Computed values

Compound & Space group & System & Functional & Result \\
\hline
Fe₃S & I4̄, tetragonal & - & r2SCAN & average volume per atom 12.3 A^3/atom \\
ReI₃ & P2₁/m, monoclinic & O substitutional on I, site 2e at 0.46 0.25 0.56 & HSE06 & charge-state transition level (0/-) referenced to the VBM 0.88 eV; charge-state transition level (0/-) under the CBM 0.46 eV \\